Computed values

When a neutral N vacancy (site 1 of 4) in TaNb5N6 [Pmm2] (24-atom cell, from the pure elements) is calculated with PET-MAD-S 1.6+D3(BJ) (machine-learned potential), the energy of formation is 3.8 eV.
When a CaF2-type NiSi₂(110) slab (7.7 Å thin film) is calculated with PBE, the surface energy per unit area is 1.1 J m⁻².